First-principles data

When a neutral N vacancy in tetragonal Hf2TaN3 (I4/mmm) is calculated with r2SCAN with the RPA's correction, the energy of a vacancy of N with the RPA's correction is 0.86 eV.
We ran r2SCAN with the RPA's correction on a neutral N vacancy in wurtzite-derived BeSiN2 and found that its energy of a vacancy of N with the RPA's correction is 6.35 eV.
When a neutral N vacancy in trigonal Li2HfN2 (P-3m1) is calculated with r2SCAN with the RPA's correction, the energy of a vacancy of N with the RPA's correction is 4.77 eV.
We ran r2SCAN with the RPA's correction on a neutral N vacancy in rhombohedral ScTiN2 (R-3m) and found that its energy of a vacancy of N with the RPA's correction is 3.73 eV.
We ran r2SCAN with the RPA's correction on a neutral N vacancy in rock-salt ScN (Fm-3m) and found that its energy of a vacancy of N with the RPA's correction is 3.19 eV.